Crystal	Case	Theory	Remark	Result
gaseous ScH2(OH)⁺	doublet, rearranged, cation of: dihydrido(hydroxo)scandium	ωB97X-D3(BJ)	-	Hirshfeld charge q(Sc) 1.03 e; spin population (Hirshfeld) of the scandium atom 0.93
amorphous HfO2 film surface with an areal OH density of 6.7/nm²	reaction O-H* + Hf(MeCp)2Me(OMe) → O-Hf(MeCp)2(OMe)* + CH4 (Hf(MeCp)2Me(OMe) = methoxo(methyl)bis(methylcyclopentadienyl)hafnium) at a full inhibitor layer of butylphosphonic acid (bound by BuPO3H2 + OH* → PC4H10O3* + H2O; 3.3 per nm²), 1.19 nm² cell	r²SCAN+rVV10	not checked against measurements; a spectator ligand has slipped on or left its metal; an unconfirmed saddle; one patch of a glass that a learned potential made	transition-state energy relative to the separated reactants 1.70 eV; transition-state energy relative to the adsorbed state 2.61 eV; ETS(inhibited) − ETS(uninhibited), each at its best site 2.32 eV
one added water molecule (whole or as two hydroxyls) in amorphous In-Ga-Zn oxide (In:Ga:Zn = 3:2:1)	mean over sites beside voids	DFT-r2SCAN	a learned potential made the glass; not checked against measurements, and a related check on crystals missed	energy difference ΔE (two hydroxyls minus intact molecule) -0.55 eV
2H-MoS2	aluminum atom occupying a molybdenum lattice site	DD-RSH-CAM	this method missed its lab check on levels	zero-phonon line for electron capture in charge state 0 1.12 eV; lattice relaxation energy for electron capture by the 0 charge state 0.03 eV; luminescence peak if a centre of charge 0 captures an electron radiatively 1.10 eV; free-to-bound emission linewidth at 300 K (electron capture in charge state 0) 0.08 eV